First-principles data

- a-As₂Se₃, reaction As-Se + H2 → As-H + H-Se of one molecule with one As-Se bond, in the reactant complex for cleavage of one typical As–Se bond (length 2.45 Å, As–Se–As angle 85°, As center bound to 3 Se, departing Se to 2 As): r2SCAN+rVV10 (remark: a learned potential made the glass) Bader charge of the attacked As 0.57 e, Bader charge of the leaving Se -0.34 e, Bader charge of the molecule's attacking H -0.05 e, Bader charge of the transferred H 0.01 e